According to PBEsol + Landauer transport, substitutional Mn on Al sites at the Σ3 (111)[1-10] STGB in CsCl-structured RuAl (areal solute density 3.24 atoms/nm²) (remark: the same calculation in r2SCAN missed its lab check on pure metals' clean boundaries; the solute hardly binds there; the solute's site lies off the boundary plane; what a magnetic solute adds depends strongly on the functional; may not be converged) has an added area-specific resistance vs. the undoped boundary of 0.13 fΩ m², an AR of 1.63 fΩ m², a mean reflection coefficient for electrons of 69.3 % and a Landauer conductance per unit area of 0.4247 ×10¹⁵ S/m².
According to LAK + Landauer transport, F at the grain boundary of a Σ3 (110) twist bicrystal of bcc Mo (interstitial solute, areal density 1.19 nm⁻²) (remark: the same calculation in r2SCAN missed its lab check on pure metals' clean boundaries; may not be converged) has an added area-specific resistance vs. the undoped boundary of 0.143 fΩ m², an AR of 0.935 fΩ m², a mean reflection coefficient for electrons of 51.0 % and a Landauer conductance per unit area of 0.5453 ×10¹⁵ S/m².
At the r2SCAN + Landauer transport level, Cl_Ni at the Σ7 (321)[-111] STGB in CsCl-type NiAl (areal solute density 1.09 atoms/nm²) (remark: this method missed its lab check on pure metals' clean boundaries; may not be converged) shows an added area-specific resistance vs. the undoped boundary of 0.031 fΩ m², an AR of 0.770 fΩ m², a mean reflection coefficient for electrons of 44.6 % and a Landauer conductance per unit area of 0.5789 ×10¹⁵ S/m².
At the LAK + Landauer transport level, interstitial H atom at the asymmetric Σ75 interface joining (3 -4 0) and (2 -11 10) faces of fcc Cu grains, 52.2° misorientation (site at rank 78 of 151 in descending stability according to a machine-learned interatomic potential, solute atoms per area 1.04 nm⁻²) (remark: the same calculation in r2SCAN missed its lab check on pure metals' clean boundaries) shows an added area-specific resistance vs. the undoped boundary of 0.029 fΩ m², an AR of 0.231 fΩ m², a mean reflection coefficient for electrons of 21.2 % and a Landauer conductance per unit area of 0.9185 ×10¹⁵ S/m².
According to PBEsol + Landauer transport, interstitial C atom at the asymmetric Σ75 interface joining (3 -4 0) and (2 -11 10) faces of fcc Rh grains, 52.2° misorientation (site at rank 128 of 141 in descending stability according to a machine-learned interatomic potential, solute atoms per area 0.92 nm⁻²) (remark: the same calculation in r2SCAN missed its lab check on pure metals' clean boundaries) has an added area-specific resistance vs. the undoped boundary of 0.052 fΩ m², an AR of 0.475 fΩ m², a mean electron reflection probability for incidence from the (3 -4 0) grain of 52.7 %, a mean electron reflection probability for incidence from the (2 -11 10) grain of 52.1 % and a Landauer conductance per unit area of 1.102 ×10¹⁵ S/m².
At the PBEsol + Landauer transport level, N at the (10-11)[1-210] symmetric tilt grain boundary in hcp Ru (interstitial, 1.52 solute atoms per nm²) (remark: the same calculation in r2SCAN missed its lab check on pure metals' clean boundaries) shows an added area-specific resistance vs. the undoped boundary of 0.134 fΩ m², an AR of 0.418 fΩ m², a mean reflection coefficient for electrons of 40.3 % and a Landauer conductance per unit area of 0.9651 ×10¹⁵ S/m².
At the LAK + Landauer transport level, Si at the Σ9 (221)[1-10] symmetric tilt grain boundary in fcc Ir (interstitial, 4.51 solute atoms per nm²) (remark: the same calculation in r2SCAN missed its lab check on pure metals' clean boundaries; may not be converged) shows an added area-specific resistance vs. the undoped boundary of 0.065 fΩ m², an AR of 0.739 fΩ m², a mean reflection coefficient for electrons of 58.7 % and a Landauer conductance per unit area of 0.7943 ×10¹⁵ S/m².